According to r²SCAN with HSE06 band edges, the V_O defect in tetragonal Hf3Ba4O10 (space group #139) (Wyck. 4e, frac. coords [0, 0, 0.07]) (remark: further charges may be stable) has a unpaired electrons (charge +2) of 0.00, a unpaired electrons (charge +1) of 1 and a unpaired electrons (charge 0) of 0.00.
At the DD-RSH-CAM level, the Si_P defect in tetragonal ZnP4 (space group #92) (8b (0.07, 0.68, 0.8)) shows a transition level above valence band (0/-1) of 0.01 eV and a transition level below conduction band (0/-1) of 1.49 eV.
At the r2SCAN level, the hexagonal CuSrAs(10-11) surface (space group #194) (top layer a half-occupied layer of Sr, then Cu) shows a theoretical gap at face of 0.11 eV.
At the r2SCAN level, the tetragonal Ti2SrBaO6(1 0 1) surface (space group #123) (top layer a half-occupied layer of BaO, then TiO2) shows a tensile surface stress averaged over directions of 0.3 N/m.
At the r²SCAN with HSE06 band edges level, the O_i defect in monoclinic Ga2BaGe2O8 (space group #14) (growth conditions giving the lowest defect formation energy) shows a formation energy with Fermi level at valence band top (charge +2) of 0.78 eV, a formation energy with Fermi level at valence band top (charge +1) of 1.39 eV, a formation energy with Fermi level at valence band top (charge 0) of 2.64 eV, a formation energy with Fermi level at valence band top (charge -1) of 5.58 eV and a formation energy with Fermi level at valence band top (charge -2) of 9.03 eV.
According to PBE0, Ga on Hf's site next to W on Hf's site in HfZrO4 (space group Pc) (an ordered alloy) (remark: a level of Ga_Hf–W_Hf may be missing) has a binding energy (positive if they attract) (Ga_Hf(0) + W_Hf(+2) → Ga_Hf–W_Hf(+2)) of 0.39 eV, a binding energy (positive if they attract) (Ga_Hf(-1) + W_Hf(+2) → Ga_Hf–W_Hf(+1)) of 0.69 eV, a binding energy (positive if they attract) (Ga_Hf(-1) + W_Hf(+1) → Ga_Hf–W_Hf(0)) of 0.42 eV, a binding energy (positive if they attract) (Ga_Hf(-1) + W_Hf(0) → Ga_Hf–W_Hf(-1)) of 0.05 eV and a binding energy (positive if they attract) (Ga_Hf(-1) + W_Hf(-1) → Ga_Hf–W_Hf(-2)) of 0.00 eV.
At the r2SCAN level, the monoclinic AlAg3Ca3(1 0 0) surface (space group #12) (top layer Ca, then Ag) shows a work function of 2.88 eV.
According to HSE06, the V_O defect in orthorhombic BaSi2O5 (8d site (0.09, 0.04, 0.76)) (remark: further charges may be stable) has a transition level above valence band (+2/0) of 3.46 eV and a transition level below conduction band (+2/0) of 3.15 eV.